amorphous SiO₂ bearing 4.1 OH groups per square nanometer, O atom (in a molecule with no bond to the surface; bonded to C and Hf; accepting an H bond from O) of intact adsorbed Hf(MeCp)2Me(OMe), adsorbate coverage of 0.69 per nm² by PBEsol ΔSCF on r²SCAN+rVV10 geometries (remark: its lab check passed, but had no case like this; one small patch, and a learned potential made the glass; the surface is metastable, as it has a lower form) => core-level O 1s binding energy (from the vacuum level of the adsorbate-free surface, calibrated to one measured line) 537.24 eV, core-level O 1s binding-energy shift (relative to the substrate's own line) -0.93 eV